Simulation summary

ωB97M-V//ωB97X-D3(BJ) gives the gas-phase dissociative electron attachment e⁻ + MoMe2 → MoMe + CH3⁻ (remark: not checked against measurements) a thermochemical threshold energy at 0 K of 2.30 eV.

r2SCAN+rVV10 predicts that one H2O molecule in compacted amorphous SiO2 (single-cell bottleneck in a ring containing 10 silicon and 10 oxygen atoms, center-to-nearest-atom distance 1.91 Å in the pristine glass, closest approach 1.69 Å between H and O) (remark: the glass is a bond-switching model) has a length of the hop over the barrier of 4.3 Å, a largest net move of an atom of the glass in the hop over the barrier of 0.3 Å, a barrier of that single hop from its shallower side (at coarser settings) of 0.75 eV and a barrier of that single hop from its deeper side (at coarser settings) of 1.10 eV.

r2SCAN+rVV10 gives a rutile TiO2 supercell (16 formula units) with 1 Ca and 2 Ta substituting for Ti atoms (relaxed to zero stress, lowest-energy configuration sampled, SG P1) (remark: not checked against measurements; the rutile cell can't hold a distortion that may lower it) an effective coordination number of Ti of 5.8, a largest displacement of Ti from its ideal site of 0.13 Å, a mean bond length of Ta of 1.979 Å, a shortest bond of Ta of 1.930 Å, an effective coordination number of Ta of 6 and a largest displacement of Ta from its ideal site of 0.06 Å.

HSE06 on r2SCAN geometries gives an In atom (bonded to 6 O at 2.11 to 2.30 Å) in In-Ga-Zn oxide (amorphous, 2:1:1 metal atomic ratio) (defect-free quenched configuration #4) (remark: such values missed their lab check, which had only other elements; a learned potential made the glass) a quadrupole coupling C_Q of ¹¹⁵In of 178 MHz.

ωB97M-V//ωB97X-D3(BJ) gives the gas-phase DEA pathway of C2F5Cl with CF2Cl⁻ as the ionic fragment and CF3 as the neutral fragment (parent molecule: chloropentafluoroethane) (remark: not checked against measurements) a thermochemical threshold energy at 0 K of 1.94 eV.

r2SCAN ΔSCF on r2SCAN+rVV10 geometries predicts that an N atom (bonded to H, C and Si; one of 2 alike) of gaseous bis(tert-butylamino)silane (SiH2(NHtBu)2) (isolated molecule) has a core-level N 1s binding energy (from the vacuum level, calibrated to one measured line) of 403.54 eV, a core-level N 1s binding-energy shift (relative to N bonded to 3 H in gaseous NH3) of -1.98 eV, an initial-state part of the N 1s shift (relative to N bonded to 3 H in gaseous NH3) of -0.29 eV and a final-state (screening) part of the N 1s shift (relative to N bonded to 3 H in gaseous NH3) of -1.69 eV.

rev-vdW-DF2//r2SCAN+rVV10 predicts that the reaction [C5H7O2]* + Ru(C6H6)(chd) → [C5H7O2]Ru(C6H6)* + chd (Ru(C6H6)(chd) = (benzene)(1,3-cyclohexadiene)ruthenium) at a full inhibitor layer of acetylacetone (enol) (bound by Hacac → C5H7O2* + ½ H2; 3.4 per nm²), less one molecule per cell, on bare TiN(100) surface (lateral cell area: 1.78 nm²) (remark: not checked against measurements; a spectator ligand has slipped on or left its metal; the separated products may be too high) has a reaction energy (from the separated reactants to the separated products) of 2.20 eV.

B2GP-PLYP-D3(BJ)//ωB97X-D3(BJ) predicts that the gas-phase ion-pair formation e⁻ + VEtCl3 → VEtCl2⁺ + Cl⁻ + e⁻ (remark: not checked against measurements; spin-contaminated) has a thermochemical threshold energy at 0 K of 8.04 eV.

transition-state theory on RPBE//r2SCAN+rVV10 gives the etch step *Ga + *NH2 + HF(g) → *Ga-F + NH3(g) (HF turning NH2 into NH3; once the site has reacted with 2 HF) on bare (10-10) surface of GaN (periodic slab with a lateral area of 0.99 nm²) (remark: not checked against measurements; the products lie above the transition state) a log10 of the rate of crossing the barrier in s⁻¹ (from the gas at 1 Torr, per free site, 250 °C) of -7.4, a log10 of the rate of crossing the barrier in s⁻¹ (from the gas at 1 Torr, per free site, 600 °C) of -3.1, a log10 of the rate constant of crossing the barrier in s⁻¹ (from the adsorbed state, 25 °C) of -11.9, a log10 of the rate constant of crossing the barrier in s⁻¹ (from the adsorbed state, 250 °C) of -1.0 and a log10 of the rate constant of crossing the barrier in s⁻¹ (from the adsorbed state, 600 °C) of 4.8.

RPBE//rev-vdW-DF2 predicts that *CH3CH(CH3)NC(CH3)N → *CH3C(CH3)NC(CH3)N + *H over Cu(111) has an activation barrier from the adsorbed reactant of 1.02 eV.

scalar-relativistic LDA predicts that an isolated C⁰–Pd⁰ atom pair (lowest electronic state found, relative to the separated-atom limit) (remark: not checked against measurements) has an interaction energy (1 Å apart) of 27.28 eV, an interaction energy (1.1 Å apart) of 13.08 eV, an interaction energy (1.2 Å apart) of 4.747 eV, an interaction energy (1.3 Å apart) of -0.146 eV, an interaction energy (1.4 Å apart) of -2.936 eV and an interaction energy (1.5 Å apart) of -4.408 eV.

rev-vdW-DF2 gives IrCp(CO) adsorbed on Al/Ir-terminated IrAl(110) a net Bader charge on the adsorbate of -0.88 e, a work function change on adsorption (one adsorbate per 1.02 nm²) of -0.87 eV and a highest harmonic wavenumber of the adsorbate of 3164 cm-1.

ωB97M-V//ωB97X-D3(BJ) gives Cl atom loss from gaseous NHCl to form NH (remark: not checked against measurements) a bond dissociation energy at 0 K of 2.69 eV.

r2SCAN on HSE06 geometries gives Si on Hf's site next to a vacancy of O in monoclinic HfO2 (space group P21/c) (charge +1, spin 1/2, on the O site with 3 Hf at a mean 2.08 Å, about C1 symmetry, nucleus: O with 4 Hf at 2.16 to 2.29 Å, 5.89 Å from the atom with the most spin) (remark: this charge is never the stable one; in a test radical the isotropic part was over 25% off the all-electron value) an isotropic ¹⁷O hyperfine coupling a of -20.7 MHz and an axial ¹⁷O hyperfine coupling b (A∥ = a + 2b) of -1.57 MHz.

transition-state theory on optB88-vdW//r2SCAN+rVV10 (no better than guessing on published processes) predicts that the initial uptake of bis(ethylcyclopentadienyl)ruthenium after the inhibitor 1-hexyne (100 Pa; a layer with a one-molecule gap in each cell wherever it stays) on bare Cu(111) versus methylated amorphous SiO2 (a model of SiOCH), with 2.8 Si-CH3 and 1.4 OH per nm² (p_precursor = 10 Pa) (remark: r2SCAN+rVV10 missed its lab check on sticking probabilities; first steps on ideal surfaces, not a film's selectivity; one patch of a glass that a learned potential made; the slab may have a lower form; this approach missed its lab check on selectivity; uptake on Cu(111) is rough; uptake on SiOCH may be too high) has a log10 of the uptake rate on Cu(111) over that on SiOCH (250 °C) of -5.7 and a log10 of the uptake rate on Cu(111) over that on SiOCH (350 °C) of -5.4.

ωB97M-V//ωB97X-D3(BJ) gives the gas-phase dissociation GeCl2(PMe3)⁻ → GeCl2⁻ + PMe3 (remark: not checked against measurements) a dissociation energy at 0 K of 0.25 eV.

HSE06 hybrid DFT predicts that the Os interstitial (Os_i) in Si (charge +1, spin 1/2, about D2d symmetry, nucleus: Si with 4 Si at 2.35 to 2.36 Å, 4.5 Å from the atom with the most spin, mean of 8 alike) (remark: sensitive to the k-mesh; the isotropic part lacks core polarization) has a principal ²⁹Si hyperfine value (smallest in size) of -4.20 MHz, a principal ²⁹Si hyperfine value (middle in size) of -4.54 MHz and a principal ²⁹Si hyperfine value (largest in size) of -5.46 MHz.

r2SCAN+rVV10 predicts that adsorbed ReF6 on hydroxylated alpha-Al2O3(0001), 15.3 bridging OH/nm² (coverage 0.73 × 10¹⁴ cm⁻², molecular state) (remark: not checked against measurements; a bond of the surface opens) has an adsorption energy (negative if bound) of -1.24 eV.

r2SCAN meta-GGA predicts that a Ga atom (bonded to 4 O; 2.93 Å from the defect) at interstitial H (charge +1; as a hydroxyl; nearest metals Zn at 2.5 Å, Zn at 2.5 Å, Zn at 2.5 Å, Zn at 2.9 Å and Ga at 2.9 Å) in amorphous Ga-Zn oxide (Ga:Zn = 1:2) (remark: not checked against measurements; a learned potential made the glass; without the cell's charged background, about 0.2 eV higher per unit of positive charge; with the core hole its sign may differ) has an initial-state Ga 1s binding-energy shift (relative to its element's mean in the defect-free film) of 0.39 eV and an initial-state Ga 1s binding-energy shift (relative to the same atom without the defect) of 0.06 eV.

ωB97M-V//ωB97X-D3(BJ) gives gaseous WO(NEtMe)2 (name: bis(ethylmethylamido)oxotungsten) (remark: not checked against measurements) an adiabatic electron affinity of 0.33 eV.

rev-vdW-DF2//r2SCAN+rVV10 predicts that the etch reaction NiCl2(s) + H2(g) → NiHCl(g) + HCl(g) of bulk NiCl2 (space group R-3m) (remark: only r2SCAN+rVV10 has a lab check's verdict) has an overall reaction energy per atom removed of 3.66 eV.

HSE06-D3(BJ)//r2SCAN+rVV10 with a CCSD(T) cluster correction predicts that the reaction SiCl4(g) + H* → SiCl3* + HCl(g) (exchange with a surface group; the two bonds swap partners) at a surface Ge atom on H-terminated Ge(111) (1.25 nm² slab cell) (remark: not checked against measurements) has an activation barrier (from the adsorbed state) of 2.57 eV, a transition-state energy (relative to the separated reactants) of 2.22 eV, a reverse barrier (from the adsorbed products) of 2.25 eV and an overall barrier (largest rise from any state to a later one, desorption included) of 2.57 eV.

PBEsol + a Boltzmann-Landauer line model gives a polycrystalline fcc Rh BEOL interconnect line with a 2 nm non-conducting liner (trench twice as deep as wide, 295 K, diffuse (p = 0) walls, grain length equal to conductor width) (remark: not checked against measurements; some of the line model's inputs missed their lab checks) a resistance per length (10 nm wide trench) of 1350 Ω/μm, a resistance per length (15 nm wide trench) of 321 Ω/μm, a resistance per length (20 nm wide trench) of 133 Ω/μm and a resistance per length (50 nm wide trench) of 12.1 Ω/μm.

r2SCAN meta-GGA gives Ga-site Cr (Cr_Ga) in β-Ga2O3 (most stable geometry for each charge state) (remark: the supercell may bias an open shell's anisotropy; not checked against measurements) a lowest principal value of the elastic dipole (positive if it expands the crystal) (charge 0) of -0.1 eV, a middle principal value of the elastic dipole (positive if it expands the crystal) (charge 0) of 0.3 eV and a highest principal value of the elastic dipole (positive if it expands the crystal) (charge 0) of 0.6 eV.